DFT results

Crystal  Case  Method  Remark  Activation energy for migration of the Pd–vacancy pair on Ru sites along [2-1-10] [eV]  Activation energy for migration of the Pd–vacancy pair on Ru sites along [01-10] [eV]
Pd diffusion along the coincidence interface between Ru (0001) and the Ti-terminated (111) face of TiN  lattices matched 16:13 by surface cells, in-plane rotation 13.9°, TiN lattice strained to fit by 0.3% and 0.3%  DFT (PBEsol)  the same calculation in r2SCAN missed its lab check; an idealized interface  2.50  2.50